Simulation summary

formula, system, functional, remark, result
bare TiN(100) surface, "reaction Et2S → C4H9S* + H* (by C-H scission, on the surface's metal atoms; Et2S = diethyl sulfide), 1.16 nm² supercell", optB88-vdW//r2SCAN+rVV10, not checked against measurements, "final-state energy with products adsorbed, relative to reactants at infinite separation -0.48 eV"
gaseous MoMeF4, name: tetrafluoro(methyl)molybdenum, PBE0-D3(BJ)//ωB97X-D3(BJ), not checked against measurements; a ground state's spin is unsure, ionization energy (adiabatic) 9.27 eV
the gas-phase dissociative electron attachment e⁻ + SO2F2 → SOF2⁻ + O, -, B2GP-PLYP-D3(BJ)//ωB97X-D3(BJ), not checked against measurements, thermochemical threshold at 0 K 2.87 eV
cubic perovskite SrNbO3, r2SCAN-optimized geometry, LAK, -, G/A (ballistic) across (001) 0.451 ×10¹⁵ S/m²; G/A (ballistic) across (110) 0.516 ×10¹⁵ S/m²; G/A (ballistic) across (111) 0.532 ×10¹⁵ S/m²
"Si(111), with one H on each top Si atom, then modified (H replaced by Cl: 2.6 per nm²)", "recoil ejection of SiCl from the surface, kick along the outward normal to the group SiCl as a whole, which has 3 Si-Si bonds to the surface and whose Si lies 2.08 Å below the highest atom, 1.15 nm² cell at 0 K", r²SCAN, Bader's method divides the host's own bonds unreliably, Bader charge on the kicked Si atom before the kick 0.45 e; mean Bader charge on the bonded Si neighbors before the kick 0.01 e
amorphous indium gallium zinc oxide with an atomic ratio of In:Ga:Zn = 2:1:2, "O atom (bonded to 1 In, 2 Ga and 1 Zn; 2.99 Å from the defect) at an O vacancy (charge +2; the missing O was bonded to 2 Ga and 1 Zn; nearest metals Zn at 2.1 Å, Ga at 2.3 Å, Ga at 2.8 Å, Zn at 3.1 Å and In at 3.1 Å)", HSE06 on r2SCAN geometries, such values missed their lab check; a learned potential made the glass, electric quadrupole coupling constant C_Q of the O-17 nucleus -2.54 MHz
F⁺ fragment ion production via e⁻ + AsFBr2 → AsBr2 + F⁺ + 2e⁻ in the gas phase, -, r2SCAN-D4//ωB97X-D3(BJ), not checked against measurements, thermochemical threshold at 0 K 21.93 eV
"Hf0.5Zr0.5O2 with the monoclinic P21/c structure, Be acceptors on 3.12% of the cation sublattice, O-site vacancies (1.56%) providing charge compensation", "epitaxial constraint: polar phase (111), biaxial strain +2%, orientation of lowest energy for this phase, 1 SQS, Zr16Hf15BeO63", PBEsol, not checked against measurements, shortest axis of the pseudocubic unit cell 4.945 Å; middle pseudocubic lattice parameter 5.112 Å; length of the longest pseudocubic cell edge 5.313 Å